CaZr2TeO8 (Cmmm, #65), sulfur replacing oxygen (SO) (next to 1 Ca, 1 Te and 1 Zr), substitution level 1/16 by hybrid DFT (HSE06) -> ΔE_sub 3.80 eV